HSE gives V_O near the interface of orthorhombic Hf0.5Zr0.5O2 with its (100) face on amorphous Al2O3 (4.6 Å from interface 2 on the o-Hf0.5Zr0.5O2 side, site with 1 Hf and 2 Zr neighbours) (remark: one site in one model; a metastable level; this method missed its lab check) a vertical transition level εv(-1 → 0) above the orthorhombic Hf0.5Zr0.5O2 valence band maximum of 4.35 eV, a lattice relaxation energy following the vertical -1 → 0 transition of 0.86 eV and a mass-weighted distortion ΔQ (0/-1) of 2.5 amu^½ Å.